Cu5Zn4In in P4/mmm, uniaxial [110] strain of -0.8% by HSE06 => calculated VBM–CBM gap 0.00 eV
Br in I4/mmm by HSE06+D3(BJ) => calculated VBM–CBM gap 0.00 eV
La2Pd3PtAgGa3 in Cm, -3% biaxial strain parallel to (001), zero out-of-plane strain by PBEsol => average nearest-neighbor distance ⟨dNN⟩ 2.611 angstrom, shortest center-to-vertex distance in the Pt coordination polyhedron 2.471 angstrom, maximum first-shell bond length around platinum 2.996 angstrom
InScN2 in P3m1 by r²SCAN => mean atomic volume 14.1 Å3/atom